{"formula": "Sn2Ni8Sb", "sg": "No. 71", "case": "(001)-oriented surface, 5.5 Å film", "xc": "r2SCAN+rVV10", "electronic DOS in a window of about ±0.2 eV centered on the Fermi energy [states/eV per atom]": 0.782}